r2SCAN meta-GGA run on Mg3AgZn2 [Cmmm, No. 65] finished: average QTAIM charge of Mg = 1.55 e, average QTAIM charge of Ag = -1.70 e, average QTAIM charge of Zn = -1.47 e
r2SCAN meta-GGA run on CrFe3Rh4 [P4/mmm, No. 123] finished: average QTAIM charge of Cr = 0.91 e, average QTAIM charge of Fe = 0.67 e, average QTAIM charge of Rh = -0.73 e
r2SCAN meta-GGA run on CaMg4Zn [Pmma, No. 51] finished: average QTAIM charge of Ca = 1.29 e, average QTAIM charge of Mg = 0.61 e, average QTAIM charge of Zn = -3.74 e
r²SCAN+U run on Sr4MnFe3O12 [Im-3m] finished: average QTAIM charge of Sr = 1.63 e, average QTAIM charge of Mn = 1.96 e, average QTAIM charge of Fe = 1.97 e, average QTAIM charge of O = -1.20 e
r2SCAN meta-GGA run on NbNi15Al4 [P4/mmm, No. 123] finished: average QTAIM charge of Nb = 1.28 e, average QTAIM charge of Ni = -0.62 e, average QTAIM charge of Al = 2.02 e
r²SCAN+rVV10 run on ordered La3SbTe0.5S1.5 [C2/m, No. 12] finished: average QTAIM charge of La = 1.56 e, average QTAIM charge of Sb = -1.65 e, average QTAIM charge of Te = -1.37 e, average QTAIM charge of S = -1.56 e
r2SCAN meta-GGA run on MgSi [P21/m, No. 11] finished: average QTAIM charge of Mg = 1.58 e, average QTAIM charge of Si = -1.58 e
r2SCAN meta-GGA run on Pd5Se4 [P21/c] finished: average QTAIM charge of Pd = 0.14 e, average QTAIM charge of Se = -0.17 e